Formula & Symmetry & System & Functional & Remark & Result \\
\hline
the gas-phase dissociative electron attachment e⁻ + MeSO3H → CH2SO2OH + H⁻ & - & parent molecule: methanesulfonic acid & B2GP-PLYP-D3(BJ)//ωB97X-D3(BJ) & not checked against measurements & thermochemical threshold at 0 K 3.87 eV \\
substrate-free film comprising 5 (111) cation planes of the cubic ZrO2 crystal (P-43m) & - & 2 O replaced by 2 F apiece on each surface per 45 Å² cell & PBEsol on r2SCAN+rVV10 geometries & not checked against measurements & parent-crystal ΔE vs. bulk monoclinic (P21/c) 100.1 meV per cation \\
fluorinated β-Ga2O3(010) with 11.6×10¹⁴ F/cm² & - & ligand transfer F* + SiHCl(CH3)2 → Cl* + SiHF(CH3)2, which hands Cl to a top Ga atom (originally bonded to 3 F and 2 O), surface area of 1.37 nm² per cell & RPBE//r2SCAN+rVV10 & r2SCAN+rVV10 missed its lab check on barriers; the surface is metastable, as it has a lower form & forward activation barrier starting from the adsorbed reactant 0.98 eV; transition-state energy relative to the separated reactants 1.08 eV; backward barrier from the adsorbed product state 0.07 eV \\
HfSiO4 & I4_1/amd, No. 141 & Si–H defect pair (Si_Hf–H_i), charge +1, C1 symmetry, atom: the defect's H, with 1 O as neighbours & DFT (r2SCAN) & - & Einstein frequency along the stiffest axis (all other atoms fixed) 3033 cm⁻¹; Einstein wavenumber along the intermediate principal axis (all other atoms fixed) 1182 cm⁻¹; Einstein wavenumber along the softest principal axis (all other atoms fixed) 681 cm⁻¹ \\
SiH3SiH2/C54-TiSi2(111) (Si termination, N(CH3)2 precoverage 3.7 nm⁻²) & - & in-plane cell area 1.36 nm² & rev-vdW-DF2 & - & adsorbate net charge from Bader charge analysis -0.34 e; ΔWF on adsorption 0.26 eV; maximum harmonic vibrational wavenumber of the adsorbate 2164 cm⁻¹ \\
wurtzite Al0.75Sc0.25N with Gd on 8.33% of the cation sites & - & stress-free, one quasi-random Al32Sc12Gd4N48 cell & hybrid DFT (HSE06) & - & ε11^S (static, ⊥ c) 9.62; static dielectric tensor component ε33 at fixed strain 13.22 \\
gas-phase dissociative ionization e⁻ + InMe(dmae) → InMe + dmae⁺ (rearranged) + 2 e⁻ & - & dmae: 2-dimethylaminoethoxo & B2GP-PLYP-D3(BJ)//ωB97X-D3(BJ) & not checked against measurements & thermochemical threshold at 0 K 7.23 eV \\
electron-induced heterolysis SiH3(CF3) → SiH3⁺ + CF3⁻ in the gas phase & - & - & ωB97M-V//ωB97X-D3(BJ) & not checked against measurements & thermochemical threshold at 0 K 9.86 eV \\
shorted MIM capacitor with a wurtzite GaN(0001) dielectric and Ta(110) electrodes & - & 8 cation planes thick, bcc Ta strained to fit the film, single domain, planes counted from the interface that the polarization points away from & r2SCAN+rVV10 & not checked against measurements; an interface reacted & DOS(EF) of cation plane 1 0.071 per eV per cation; DOS(EF) of cation plane 2 0.0076 per eV per cation; DOS(EF) of cation plane 3 0.0016 per eV per cation; DOS(EF) of cation plane 4 0.00055 per eV per cation; DOS(EF) of cation plane 5 0.00093 per eV per cation; DOS(EF) of cation plane 6 0.0055 per eV per cation \\
amorphous indium gallium zinc oxide with an atomic ratio of In:Ga:Zn = 2:1:1 & - & Ga atom (bonded to 6 O; to 5 O without the defect; 2.83 Å from the defect) at interstitial H (charge +1; as a hydroxyl; nearest metals In at 2.6 Å, In at 2.8 Å, Ga at 2.8 Å, In at 2.9 Å and Ga at 3.1 Å) & LAK on r2SCAN geometries & such values missed their lab check; a learned potential made the glass; the sign means little, as η is near 1 & C_Q (e²qQ/h) of ⁷¹Ga 4.0 MHz \\
crystalline InGaZnO4 (R3m) at a substitutional Sn doping level of 3.1×10²¹/cm³ (In-site fraction 25%) & - & Ga and Zn ordered into separate layers, periodic impurities in the neutral charge state, lattice vectors from r2SCAN before doping, SOC off & TASK on r2SCAN geometries & not checked against measurements & v_doped/v_undoped (band velocity at the Fermi surface, supercell folding corrected) 1; spectral weight of the unfolded band at the Fermi surface 90 %; projection of the band onto Sn atoms at the Fermi surface 12 %; band weight on replaced host atom (undoped, at FS) 5.8 % \\
gaseous MoCl(OMe) & - & name: chloro(methoxo)molybdenum & ωB97M-V//ωB97X-D3(BJ) & - & E(triplet) − E(quintet) 0.44 eV \\